Calculated properties

According to PBE0-D3(BJ) on r2SCAN+rVV10 geometries, the reaction Si-O + CH3OH → Si-OCH3 + H-O of one molecule with one Si-O bond in organosilicate glass (SiCOH) with CH3/Si = 1 (Si22C22O33H66 model) (one bond selected for low ETS, r = 1.63 Å, θ(Si–O–Si) = 132°, nearest neighbors of attacked Si: 3 O and 1 C, of leaving O: 2 Si) (remark: the same calculation in r2SCAN+rVV10 missed its lab check on reaction energies; the glass is a bond-switching model) has an energy of reaction from the separated gas molecule and glass, negative when energetically favored of 0.10 eV.

According to r2SCAN+rVV10//rev-vdW-DF2, the reaction HCOOH* → HCO* + OH* on Rh(211) precovered with 1.7 (Cp) per nm² (1.78 nm² cell) (remark: not checked against measurements; the search may have missed a lower arrangement of the layer; the slab's lower magnetic state isn't used) has a reaction energy at infinite separation of the adsorbed species of -0.65 eV.

At the r2SCAN on r2SCAN+rVV10 geometries level, the reaction W-O + H2 → W-H + H-O of one molecule with one W-O bond in amorphous WO3 network (at a typical W–O–W linkage of 170°, breaking bond 2.02 Å, target W bonded to 5 O, leaving O to 2 W) (remark: the same calculation in r2SCAN+rVV10 missed its lab check on reaction energies; a learned potential made the glass; other bonds change too; its cells are open ones, with large voids; the search is unsure in glasses with a metal; reducing the cations instead may be far more favourable; the attacked bond doesn't fully break) shows an energy of reaction from the separated gas molecule and glass, negative when energetically favored of 0.65 eV.

At the HSE06-D3(BJ)//r2SCAN+rVV10 with a CCSD(T) cluster correction level, the etch step (*N)2(*NH)Si(CH3) + HF(g) + H2O(g) → (*N)2SiF(CH3)···*NH2 + H2O(g) (HF adding across the Si-N back bond (to *NH), with H2O as the proton's relay) on β-Si3N4(0001) with NH2 and NH coverages of 6.0 and 6.0 nm⁻² (in-plane cell area of 1.50 nm²) (remark: not checked against measurements) shows a reaction energy from separated reactants to separated products of 0.74 eV and a ΔE (separated reactants → adsorbed products) of 0.08 eV.

At the RPBE//rev-vdW-DF2 level, the reaction HfH(cyclo[CCHCHCHCH])Cl* → HfHCl* + cyclo[CCHCHCHCH]* on Hf/N-terminated HfN(100) (remark: this method puts whole depositions too far uphill) shows a reaction energy at infinite separation of the adsorbed species of 1.78 eV.

According to PBE0-D3(BJ) on r2SCAN+rVV10 geometries, the reaction La-O + CH3OH → La-OCH3 + H-O of one molecule with one La-O bond in amorphous La2Si2O7 network (lowest identified by screening such bonds) (remark: the same calculation in r2SCAN+rVV10 missed its lab check on reaction energies; a learned potential made the glass; the search is unsure in glasses with a metal; the attacked bond doesn't fully break) has an energy of reaction from the separated gas molecule and glass, negative when energetically favored of -1.03 eV.

At the r2SCAN+rVV10//rev-vdW-DF2 level, the reaction TiCp2* → Ti(Cp)* + (Cp)* on Si-terminated C49-TiSi2(021) (axes a < c < b) (remark: this method puts whole depositions too far uphill; the surface itself rearranges) shows a reaction energy at infinite separation of the adsorbed species of -0.61 eV.

According to RPBE//rev-vdW-DF2, the dissociation of adsorbed SiCl2I2 into adsorbed SiCl2I and I on Ni/Si-terminated NiSi(010) (b < a < c setting) (remark: not checked against measurements) has a reaction energy at infinite separation of the adsorbed species of -1.27 eV.

According to optB88-vdW//rev-vdW-DF2, decomposition of adsorbed CH3N(C)CH2CN(CH)CH3 to adsorbed CH3N(C)CH2CNCH3 and adsorbed CH on the Co(0001) surface (remark: not checked against measurements) has a reaction energy at infinite separation of the adsorbed species of -0.82 eV.

According to rev-vdW-DF2, the dissociation of adsorbed CH3OH into adsorbed CH3O and H on CH2CHCH2-precovered Mo(321) (2.7 CH2CHCH2 per nm²) (A = 1.11 nm²) (remark: not checked against measurements; the layer rearranges into a higher form than its reference, and a lower one may exist) has a reaction energy at infinite separation of the adsorbed species of -1.75 eV.

At the RPBE//rev-vdW-DF2 level, the reaction Al(N(CH3)2)(Me-amd)* → Al(Me-amd)* + N(CH3)2* on Al/Cu-terminated θ-CuAl2(101) (Me-amd: N,N'-dimethylacetamidinate) (remark: this method puts whole depositions too far uphill) shows a reaction energy at infinite separation of the adsorbed species of 0.40 eV.

According to RPBE//rev-vdW-DF2, the reaction Ru(PhEt)* + O* → Ru* + cyclo[C(CH2CH3)CH(O)CHCHCHCH]* on Ru(10-11) (PhEt: ethylbenzene) (remark: this method puts whole depositions too far uphill) has a reaction energy at infinite separation of the adsorbed species of 1.56 eV.

At the optB88-vdW//rev-vdW-DF2 level, the reaction CH3C(CH2)CH2* → tmm* + H* on Al-terminated Ni2Al3(10-11) (tmm: trimethylenemethane) (remark: not checked against measurements) shows a reaction energy at infinite separation of the adsorbed species of -0.54 eV.

At the HSE06-D3(BJ)//r2SCAN+rVV10 level, the reaction O-H* + O-AlMe(OiPr)* → (O)2Al(OiPr)* + CH4 (later ligand exchange; following O-H* + AlMe2(OiPr) → O-AlMe(OiPr)* + CH4; the grafted Al is bonded to one O and one OH of the surface) on Si(100)-2×1 slab with one OH on every dimer atom on one side of the row and one H on every dimer atom on the other (simulation cell of area 1.18 nm²) (remark: not checked against measurements) shows an E(separated products) − E(initial state) of -0.26 eV, a ΔE to the adsorbed products (before desorption) of -0.41 eV and a gaseous product desorption energy of 0.15 eV.

At the RPBE//rev-vdW-DF2 level, H loss from adsorbed CH2CH to give C2H2* and H* on Al/Rh-terminated RhAl(110) with 15.8 atoms/nm² of predeposited Al (A = 1.01 nm²) (remark: not checked against measurements; the surface itself rearranges) shows a reaction energy at infinite separation of the adsorbed species of 0.54 eV.

According to rev-vdW-DF2//r2SCAN+rVV10, the etch step (*Ge)Ge(OH)3 + H2O(g) + NH3(g) → *GeH + Ge(OH)4(g) + NH3(g) (H2O breaking the last Ge-Ge back bond, with NH3 as the proton's relay; once the site has reacted with 2 H2O) on (2×1) Ge(100) with one hydrogen atom chemisorbed on each atom of the surface dimers (in-plane cell area of 1.28 nm²) (remark: not checked against measurements; may include the relief of strain in an etched pit) has a reaction energy from separated reactants to separated products of 0.36 eV, a ΔE (separated reactants → adsorbed products) of -0.22 eV and a desorption energy E_des of both gas-phase products of 0.58 eV.

According to PBE0-D3(BJ) on r2SCAN+rVV10 geometries, the reaction Zn-O + H2 → Zn-H + H-O of one molecule with one Zn-O bond in amorphous Zn2SiO4 (at one 3.36 Å bond picked for a low transition state, with the attacked Zn bonded to 3 O, and the leaving O to 1 Si and 2 Zn at angles of 65°, 113° and 139° to the bond) (remark: the same calculation in r2SCAN+rVV10 missed its lab check on reaction energies; a learned potential made the glass; other bonds change too; the search is unsure in glasses with a metal; reducing the cations instead may be far more favourable; the attacked bond doesn't fully break; counted from a lower form of the glass) has an energy of reaction from the separated gas molecule and glass, negative when energetically favored of -0.62 eV.

At the rev-vdW-DF2 level, the reaction AlF* → Al* + F* on Al-terminated D023-ZrAl3(110) (remark: this method puts whole depositions too far uphill) shows a reaction energy at infinite separation of the adsorbed species of -0.29 eV.

At the RPBE//r2SCAN+rVV10 level, the etch step (*Ge)GeH3 + *Ge-H → *Ge + *Ge + GeH4(g) (GeH4 leaving, with a neighbour's H; once the site has reacted with 2 H2) on Si0.5Ge0.5(100)-(2×1), with one H on each dimer atom (1.22 nm² cell) (remark: not checked against measurements; may include the relief of strain in an etched pit; one random arrangement of the alloy) shows a ΔE (adsorbed products, before desorption) of 0.56 eV.

At the r2SCAN+rVV10//rev-vdW-DF2 level, the reaction MoOCl* → MoO* + Cl* on Si-terminated Mo3Si(110) precovered with 14.8 Si per nm² (1.35 nm² cell) (remark: this method puts whole depositions too far uphill; an adsorbed state may be short-lived; the surface itself rearranges; the layer rearranges into a higher form than its reference, and a lower one may exist; the layer has a lower arrangement that the search missed) shows a reaction energy at infinite separation of the adsorbed species of 0.38 eV.

According to optB88-vdW//rev-vdW-DF2, the splitting of N2H4* into 2 NH2* on the iridium (211) facet bearing an acetylacetonate (acac) adlayer of 1.6 ligands per nm² (1.82 nm² cell, acac: acetylacetonate) (remark: not checked against measurements; the layer rearranges into a higher form than its reference, and a lower one may exist; the layer has a lower arrangement that the search missed; the search may have missed a lower arrangement of the layer) has a reaction energy at infinite separation of the adsorbed species of -2.03 eV.

At the r2SCAN+rVV10//rev-vdW-DF2 level, the reaction TiCp2* → Ti(Cp)* + (Cp)* on Si/Ti-terminated Ti5Si3(0001) (remark: this method puts whole depositions too far uphill; run without spin, with rev-vdW-DF2's change with spin added; the program warned about an electronic state) shows a reaction energy at infinite separation of the adsorbed species of -0.16 eV.

According to r2SCAN on r2SCAN+rVV10 geometries, the reaction Hf-O + H2S → Hf-SH + H-O of one molecule with one Hf-O bond in amorphous HfO2 network (typical-bond average, N = 3) (remark: the same calculation in r2SCAN+rVV10 missed its lab check on reaction energies; a learned potential made the glass; the search is unsure in glasses with a metal; many such bonds gave no path; at some sites the attacked bond doesn't fully break; at some sites it includes a lasting rearrangement of the glass) has an energy of reaction from the separated gas molecule and glass, negative when energetically favored of 3.46 eV.

According to r2SCAN+rVV10//rev-vdW-DF2, the reaction Ti(N(CH3)2)3(Cp)* + H* → Ti(N(CH3)2)3* + CpH* on Si-terminated TiSi(210) (axes b < c < a) (remark: this method puts whole depositions too far uphill) has a reaction energy at infinite separation of the adsorbed species of -0.92 eV.

At the rev-vdW-DF2//r2SCAN+rVV10 level, the etch step (*As)(*Br)GaBr2 → the surface without it + GaBr3(g) (GaBr3 leaving; once the site has reacted with 3 Br2) on clean (110) facet of GaAs (in-plane cell area of 1.35 nm²) (remark: not checked against measurements) shows a rxn energy (to sep. products) of 1.01 eV.

At the optB88-vdW//rev-vdW-DF2 level, the reaction Si3H8* → SiH3SiH2SiH2* + H* on Co/Si-terminated CoSi(100) precovered with 1.9 (EtCp) per nm² (1.56 nm² cell) (remark: not checked against measurements; it may split as it lands) shows a reaction energy at infinite separation of the adsorbed species of -0.50 eV.

At the optB88-vdW//rev-vdW-DF2 level, the dissociation step *Al(CH3)3 → *Al(CH3)2 + *CH3 on the (110) facet of RuAl terminated by both Al and Ru (remark: this method puts whole depositions too far uphill) shows a reaction energy at infinite separation of the adsorbed species of -0.26 eV.

According to optB88-vdW//rev-vdW-DF2, the reaction TaCp(CO)4* + H* → Ta(CO)4* + CpH* on N-terminated ε-TaN(10-11) (remark: this method puts whole depositions too far uphill) has a reaction energy at infinite separation of the adsorbed species of -1.23 eV.

According to optB88-vdW//rev-vdW-DF2, the reaction HI* + O* → OH* + I* on Al/Cu-terminated η2-CuAl(001) (axes b < c < a) (remark: not checked against measurements) has a reaction energy at infinite separation of the adsorbed species of -1.64 eV.

According to ωB97M-V//r2SCAN+rVV10, the ligand transfer F* + BCl3 → Cl* + BFCl2, which hands Cl to a top Sn atom (originally bonded to 6 F; already with 2 Cl in place of as many F) on SnF4(001) surface (cell area 1.65 nm²) (remark: not checked against measurements; the product has a lower form) has a reaction energy from the separated reactants to the separated products of 0.20 eV.

According to r2SCAN+rVV10, the reaction ZnEt2 → ZnEt* + Et* (dissociative adsorption) on bare GaN(10-10) (simulation cell of area 0.99 nm²) (remark: not checked against measurements) has an E(product) − E(separated reactants) of -2.80 eV and an E_product − E_separated reactants at the lowest-energy site found of -2.89 eV.

At the RPBE//r2SCAN+rVV10 level, the reaction O-H* + InMe2(dmp) → O-InMe(dmp)* + CH4 (first ligand exchange; dmp = 3-dimethylaminopropyl) on hydroxylated rutile SnO2(110) with 4.7 terminal OH and 4.7 μ-OH per nm² (surface supercell of 1.29 nm²) (remark: not checked against measurements; other bonds change too; sensitive to the slab's thickness) shows a reaction energy from separated reactants to separated products of -0.69 eV, a ΔE_rxn from the separated reactants to the adsorbed products, prior to desorption of -0.62 eV and a product desorption energy of -0.07 eV.